oxygen vacancy with incorporated nitrogen near the interface between amorphous Al₂O₃ and the amorphous In₃GaZn₂O₈ beneath it, a-Al₂O₃ side of interface 2, d = 0.4 Å / HSE06 hybrid DFT (remark: one site in one model; one charge is only metastable; includes a wider rearrangement of the stack; this method missed its lab check) / ε(+2/+1) − E_VBM, a-In₃GaZn₂O₈: 2.42 eV